DFT results

compound; case; method; remark; segregation energy from a substitutional site in bulk RuAl (negative if bound) [eV]
Co substituting for Al at the Σ7 (321)[1̄11] symmetric tilt grain boundary in CsCl-type RuAl; solute on the Al site 2.3 Å away from the interface plane, boundary area of 1.00 nm² per solute atom; r²SCAN; not checked against measurements; -0.06